DFT results

| formula | case | theory | remark | result |
|---|---|---|---|---|
| amorphous SnO2 network | reaction Sn-O + HF → Sn-F + H-O of one molecule with one Sn-O bond, at the product geometry, for one 2.05 Å bond chosen as representative, which had 6 O around the attacked Sn and 3 Sn around the leaving O, at 102° and 130° to the bond | r2SCAN+rVV10 | a learned potential made the glass; other bonds change too; the molecule falls apart with no barrier; the attacked bond doesn't fully break | interatomic distance from the attacked Sn center to the leaving-group O 2.51 Å; d(Sn–F) between the attacked atom and the F from the molecule 2.15 Å; distance of the transferred hydrogen atom from the molecule's fluorine atom 1.81 Å; interatomic distance between the departing O and the migrating H 0.98 Å |
| reaction Ru(Me-amd)2* + H* → Ru(Me-amd)* + HMe-amd* on Ru(10-11) | HMe-amd: N,N'-dimethylacetamidine, Me-amd: N,N'-dimethylacetamidinate | harmonic transition-state theory on r2SCAN+rVV10//rev-vdW-DF2 | the same calculation in rev-vdW-DF2 missed its lab check on barriers; the saddle is only one stage's, and another may be higher; DFT didn't follow the whole path | 200 °C forward rate constant per site at unit coverages, log10(k/s⁻¹) -12.7; 300 °C forward rate constant per site at unit coverages, log10(k/s⁻¹) -7.9; 400 °C forward rate constant per site at unit coverages, log10(k/s⁻¹) -4.5; log10 of the reverse reaction rate per site in s⁻¹ at unit coverages and 300 °C -3.0 |
| β-Si3N4(0001) functionalized with NH2 at 6.0/nm² and NH at 6.0/nm² | band of the bend of CH bonded to two C and Hf (mixed with the C-C stretch of CH bonded to two C and Hf; the 3rd highest in wavenumber of 5 such; 6 modes per cell) at the reacting site after the step N-H* + Hf(MeCp)2Me(OMe) → N-Hf(MeCp)2(OMe)* + CH4, simulation cell of 1.5 nm² | rev-vdW-DF2 | such values missed their lab check in r2SCAN+rVV10; the product may have lower forms | harmonic band position averaged over modes with intensities as weights 1052 1/cm |
| HBr-covered Si(100), 5.1 molecules/nm² adsorbed on the clean p(2×2) buckled-dimer reconstruction | removal of one surface atom as SiBr4(g), cell area 1.18 nm² | r2SCAN+rVV10 | not checked against measurements; a rebuilt layer, which a real surface needn't reach; an upper bound | removal energy at the easiest site found, with any ligands taken from the surface 4.46 eV |
| Hf0.5Zr0.5O2/SiO2/Si(001) | Si dangling bond (backed by three Si) (charge -1; 0.4 Å into the Si from the Si/SiO2 interface at the channel's lower face; nearest its centre are Si at 0.0 Å, Si at 2.4 Å and Si at 2.4 Å) in a stack | PBEsol on HSE06 geometries | atoms' shifts narrowly missed their lab check; one small model of the interface | initial-state Si 2p XPS shift produced by the defect at a single atomic site 3.5 Å from its center -0.18 eV; mean initial-state Si 2p core-level shift (CLS) in binding energy due to the defect for 2 atoms at 3.7 Å from its centre -0.34 eV; initial-state Si 2p XPS shift produced by the defect at a single atomic site 3.8 Å from its center -0.31 eV; mean initial-state Si 2p core-level shift (CLS) in binding energy due to the defect for 3 atoms at 3.9 Å from its centre -0.30 eV; initial-state O 1s XPS shift produced by the defect at a single atomic site 3.9 Å from its center -0.23 eV |
| hydroxylated m-HfO2(-111), OH_t = 2.3 nm⁻² and OH_br = 2.3 nm⁻² (t = terminal, br = bridging) | reaction O-Hf(NMe2)3* → O-HfH(NMe2)2* + MeN=CH2 (β-hydride elimination; following O-H* + Hf(NMe2)4 → O-Hf(NMe2)3* + HNMe2; the grafted Hf is bonded to two O of the surface), surface supercell of 1.31 nm² | r2SCAN+rVV10 | the saddle may be that of another motion | Bader atomic charge Q(Hf) of the reacting atom in the transition-state structure 2.47 e; Bader atomic charge Q(N) of the reacting atom in the transition-state structure -1.31 e; Bader atomic charge Q(C) of the reacting atom in the transition-state structure 0.76 e; Bader atomic charge Q(H) of the reacting atom in the transition-state structure -0.55 e |
| hydroxylated bixbyite In2O3(111), with 3.4 bridging OH per nm², after adsorbing 4.5 HF per nm² | reaction HF(g) → HF(surface, split or whole), 1.78 nm² cell | rev-vdW-DF2//r2SCAN+rVV10 | not checked against measurements; a rebuilt layer, which a real surface needn't reach | coverage-averaged reaction energy, 0 → this coverage -1.20 eV; ΔE_r averaged over the coverage interval starting at 3.4 nm⁻² and ending at this coverage -0.98 eV |
| (111) SrF2 surface | reaction Sr* + pyridine(g) → Sr(py)* (py = pyridine) at a top Sr atom (originally bonded to 7 F), cell area 1.29 nm² | rev-vdW-DF2//r2SCAN+rVV10 | not checked against measurements | ligand-uptake reaction energy -0.55 eV |
| anatase titanium(IV) oxide | (v_{O}–v_{Ti}) defect complex, charge -1, spin 1/2, about Cs symmetry, nucleus: O with 3 Ti at 1.94 to 1.98 Å, 2.65 Å from the atom with the most spin, mean of 2 alike | DD-PBE0 on HSE06 geometries | this charge is never the stable one | isotropic hyperfine interaction with the oxygen-17 nucleus -10.2 MHz; ¹⁷O anisotropic HFCC A_aniso (A∥ = A_iso + 2A_aniso) -7.89 MHz; electric quadrupole interaction constant eQV_zz/h of O-17 -1.14 MHz; integrated spin magnetization in the atom's Voronoi volume 0.046 electrons |
| transition state for gas-phase ligand exchange between HfF4 and Al(C2H5)3 to give Hf(C2H5)F3 and Al(C2H5)2F | singlet pathway, elementary step 2 of 2 | ωB97X-D3(BJ) | - | abs(ν_imag) 39 1/cm; Hirshfeld charge of the first reactant fragment -0.23 e |
| ionizing collision of an electron with a free NFCl molecule producing NF + Cl⁺ + 2e | - | B2GP-PLYP-D3(BJ)//ωB97X-D3(BJ) | not checked against measurements | reaction threshold energy from thermochemistry at 0 K 14.74 eV |
| intermediate 2 of the aqueous GeCl(OH)2-OGeH3 + HF reaction (Ge-O bond breaking, cluster model of GeO2) | 3 further explicit waters, etchant at 1 mol/L, associative path; at this point: adduct | B3LYP-D4/C-PCM | - | Ge–O distance to the leaving group 1.950 Å; new Ge–F bond length 1.846 Å; angle between the newly bound group and the leaving group at the reaction center 177 ° |
| AlH2Cl adsorbed on Al-terminated RuAl(100) | - | r2SCAN+rVV10//rev-vdW-DF2 | the same calculation in rev-vdW-DF2 missed its lab check | energy of adsorption (negative = exothermic) -2.70 eV; reaction energy of formation from solid aluminum, gaseous HCl and gaseous H2 -2.80 eV |
| bare C54-phase TiSi2(001) | surface Ti atom (bonded to 6 Si, and to O and C of the adsorbate; level with the adsorbate-free surface's top heavy atom) beside reacted CoCp(CO)2 (split into C5H5Co (on Si and Ti), CO (on Ti) and CO (on Si and Ti)), adsorption density 0.64 nm⁻² | r2SCAN on r2SCAN+rVV10 geometries | the thin slab distorts; the surface is metastable, as it has a lower form; other products may be lower | Ti Bader charge (ground state) 1.41 e; QTAIM charge of Ti in the presence of the core hole, including the hole's charge 1.00 e |
| amorphous In-Ga-Zn-O (In:Ga:Zn = 5:1:3) | In atom (bonded to 5 O; 3.89 Å from the defect) at an O vacancy (charge +2; the missing O was bonded to 4 In; nearest metals In at 2.2 Å, In at 2.4 Å, In at 2.4 Å, In at 2.4 Å and Zn at 3.6 Å) | HSE06 on r2SCAN geometries | such values missed their lab check, which had only other elements; a learned potential made the glass; the sign means little, as η is near 1 | quadrupole coupling constant C_Q of ¹¹⁵In 214 MHz |
| gaseous IrF3Cl⁺ | singlet, cation of: chlorotrifluoroiridium | ωB97X-D3(BJ) | a ground state's spin is unsure | net Hirshfeld charge on the Ir atom 0.95 e; Hirshfeld charge per F atom -0.04 e; net Hirshfeld charge on the Cl atom 0.15 e |
| Pd at the fcc Cu Σ5 (310)[001] symmetric tilt GB | area per solute atom of 0.81 nm² | DFT-r2SCAN | not checked against measurements | solute segregation energy at the as-cleaved fracture surface, no redistribution to more stable sites, relative to a substitutional site in bulk Cu (negative means attraction to the surface) -0.08 eV |
| intermediate state in Ge-O bond cleavage by H3PO4(aq) in SiGe modeled as the cluster GeH2(SiH3)-OH | 3 further explicit waters, etchant at 1 mol/L, associative path; at this point: adduct | B3LYP-D4/C-PCM | - | Ge–O distance to the leaving group 2.483 Å |
| the gas-phase dissociative electron attachment e⁻ + SnH2(AsH3) → SnH2⁻ + AsH3 | - | PBE0-D3(BJ)//ωB97X-D3(BJ) | not checked against measurements | reaction threshold energy from thermochemistry at 0 K -0.64 eV |
| anatase-phase TiO2 in which 2 Zn and 4 Ta replace Ti atoms in a cell of 12 formula units | most stable configuration found, cell and ions fully relaxed, P-1 symmetry, ideal anatase axes (a ≤ b) | DFT (LDA) | not checked against measurements | lattice parameter a 3.773 Å; b 3.774 Å; c 9.887 Å; V_f.u. 35.20 Å³; maximum absolute deviation of the lattice angles α, β, γ from 90° 0.2 ° |
| Co at the coincidence interface of Cu(111) with Ru(0001) | one solute atom per 0.72 nm², matched at 13:12 surface cells, rotated by 16.1°, Ru strained by -2.7% and -2.7% | DFT-r2SCAN | not checked against measurements; an idealized interface, with no sites tried inside the Ru; the conductor would break within itself first | E(solute on Ru fracture surface) − E(substitutional solute in bulk Cu) 0.55 eV |
| 4H-carborundum | Mo_{C} defect, polytype 4H, h site, charge q = +2, relaxed off-site into a configuration resembling Mo_i–V_C, free-carrier scattering omitted, defect density 1e20/cm³, temperature 300 K, relaxation-time approx. | r2SCAN + T-matrix and Boltzmann transport | this method missed its lab check on dopants that give free carriers; the defect's scattering is probably a little low | ν at 50% cumulative κ_L 2.1 THz; phonon mean free path at 50% cumulative thermal conductivity 2100 nm |
| Al-doped t-ZrO2 (P42/nmc) with 6.25% cation substitution, 1.56% charge-compensating and 3.12% uncompensated O vacancies per O site | fully relaxed, single Zr30Al2O61 SQS | DFT-HSE06 | not checked against measurements | pseudocubic short-axis length 5.048 Å; b_pc (a_pc ≤ b_pc ≤ c_pc) 5.050 Å; longest pseudocubic axis 5.171 Å |
| zinc blende ZnSe | Fe_{i} defect | DFT-r2SCAN | a lower state may be missing | N_unpaired (q = +2) 4; N_unpaired (q = +1) 3; N_unpaired (q = 0) 2; μ_Fe in the PAW sphere at defect charge state q = +2 3.32 Bohr magnetons; μ_Fe in the PAW sphere at defect charge state q = +1 2.84 Bohr magnetons; μ_Fe in the PAW sphere at defect charge state q = 0 2.23 Bohr magnetons |
| reaction SiBr* + H* → HBr* + Si* on Mo(321) | - | optB88-vdW//rev-vdW-DF2 | the same calculation in rev-vdW-DF2 missed its lab check; probably too high; only an estimate, as no saddle converged | ΔE‡ from the separately adsorbed reactants 2.02 eV |
| wurtzite zinc monoxide | Pt_{Zn} defect, charge +1, spin 1/2, about Cs symmetry, nucleus: O with 3 Zn at 1.96 to 1.98 Å and 1 Pt at 2.21 Å, 2.21 Å from the atom with the most spin | DFT-HSE06 | - | isotropic hyperfine interaction with the oxygen-17 nucleus -110 MHz; ¹⁷O anisotropic HFCC A_aniso (A∥ = A_iso + 2A_aniso) -38.7 MHz; electric quadrupole interaction constant eQV_zz/h of O-17 -3.85 MHz; electric field gradient asymmetry parameter 0.24; integrated spin magnetization in the atom's Voronoi volume 0.234 electrons; l = 0 projected spin population in the atom's PAW sphere 0.014 electrons |
| Ta in place of Hf paired with N in place of O at the 180° domain wall on (010) in polar orthorhombic (Pca21) Hf0.5Zr0.5O2 | with the tetragonal pattern reversed and the polar layers in register, which is locally Pbca, cations ordered in planes that alternate along c, charge 0, defect at (0, 0, 0) and (0.25, -0.25, -0.25) of the non-polar parent's cell, 3-fold O site, one defect per 53 Å² of wall | LDA on r2SCAN+rVV10 geometries | not checked against measurements | defect-to-DW binding energy (positive means attraction) -0.004 eV; abs(E_domain 1 − E_domain 2) of the defect 0.330 eV |
| the gas-phase ligand exchange In(CH3)3 + AlI3 → In(CH3)2I + Al(CH3)I2 | - | PW6B95-D3(BJ)//ωB97X-D3(BJ) | not checked against measurements | enthalpy of reaction at 298 K -54.4 kJ mol⁻¹ |
| gas-phase reaction Ir(Me-amd)(C2H4)2 + NH3 → Ir(NH2)(C2H4)2 + HMe-amd | Me-amd: N,N'-dimethylacetamidinato | PBE0-D3(BJ) | not checked against measurements; the saddle lies below the separated products; the reactants first form a complex; the barrier from the reactants' complex may be much higher | ΔH^‡ at 298 K for one step, referenced to isolated reactants -17.3 kJ mol⁻¹; entropy of activation at 298 K and 1 bar (elementary step, from separated reactants) -183 J/(mol K) |
| gas-phase dissociative electron attachment e⁻ + SeH(OMe) → Se(OMe)⁻ + H | - | r2SCAN-D4//ωB97X-D3(BJ) | not checked against measurements | reaction threshold energy from thermochemistry at 0 K 1.12 eV |
| amorphous Ga2O3 | Ga atom (bonded to 6 O at 1.91 to 2.10 Å), defect-free, quenched sample 1 | HSE06 on r2SCAN geometries | such values missed their lab check; a learned potential made the glass | C_Q (e²qQ/h) of ⁷¹Ga 7.6 MHz |
| amorphous In-Ga-Zn oxide (In:Ga:Zn = 1:3:2) | O atom (neighbours Ga at 1.85 Å (which has 4 O), Ga at 1.85 Å (4 O), Zn at 1.89 Å (3 O); 2.84 Å from the defect) at an O vacancy (charge 0; the missing O was bonded to 2 Ga and 1 Zn; nearest metals Ga at 1.5 Å, Ga at 1.8 Å, Zn at 2.7 Å, Ga at 3.4 Å and Zn at 3.5 Å) | DFT-r2SCAN | not checked against measurements; a learned potential made the glass; with the core hole its sign may differ | initial-state oxygen 1s core-electron binding energy minus its mean value in the film without defects 0.55 eV; initial-state ΔBE(O 1s) vs. the same atom without the defect 0.43 eV |